DFT results

Calculations on Cu3PTe4 (Pmn21) with r²SCAN+rVV10 yield a NN Cu–Te separation of 2.51 Å and a NN P–Te separation of 2.51 Å. With r2SCAN meta-GGA, we obtain for Sr6In3Al (P21/m) a NN Sr–Al separation of 3.19 Å, a NN Sr–In separation of 3.34 Å and an In–In nearest-neighbor distance of 3.48 Å. With r²SCAN+rVV10, we obtain for FrNa2AsS4 (I-42m) a NN As–S separation of 2.17 Å, a NN Na–S separation of 2.83 Å and a NN Fr–S separation of 3.52 Å. With r²SCAN+rVV10, we obtain for Rb2TiTeSeS (C2/m) a NN Ti–S separation of 2.19 Å, a NN Ti–Se separation of 2.46 Å, a NN Ti–Te separation of 2.56 Å and a NN Rb–S separation of 3.28 Å. Calculations on the rubidium potassium erbium chloride Rb2KErCl6 (P2_1/c, monoclinic) with r²SCAN+rVV10 yield a NN Er–Cl separation of 2.60 Å, a NN K–Cl separation of 3.00 Å and a NN Rb–Cl separation of 3.26 Å. With r2SCAN meta-GGA, we obtain for Tb2Os3Si5 (P4/mnc) a NN Os–Si separation of 2.40 Å and a NN Tb–Si separation of 2.81 Å. Calculations on the Ba-Sr-Zn compound Ba2SrZn9 (R-3m, rhombohedral) with r2SCAN meta-GGA yield a Zn–Zn nearest-neighbor distance of 2.44 Å, a NN Ba–Zn separation of 3.32 Å and a NN Sr–Zn separation of 3.59 Å. With r2SCAN meta-GGA, we obtain for the Mg-Ir-Pd compound Mg4IrPd2 (R-3m, rhombohedral) a NN Mg–Pd separation of 2.64 Å and a NN Mg–Ir separation of 2.67 Å. With r2SCAN meta-GGA, we obtain for AmClF (P4/nmm) a NN Am–F separation of 2.53 Å and a NN Am–Cl separation of 3.04 Å. Calculations on Mg5InAl (P4/mmm) with r2SCAN meta-GGA yield a NN Mg–Al separation of 2.83 Å, a NN Mg–In separation of 3.17 Å and a Mg–Mg nearest-neighbor distance of 3.17 Å. With r2SCAN meta-GGA, we obtain for the magnesium iron germanide MgFeGe2 (Cmcm, orthorhombic) a NN Fe–Ge separation of 2.45 Å and a NN Mg–Fe separation of 2.66 Å. With r2SCAN meta-GGA, we obtain for Sc2MoRu5B2 (P4/mbm) a NN Ru–B separation of 2.21 Å, a NN Mo–Ru separation of 2.61 Å and a NN Sc–B separation of 2.72 Å.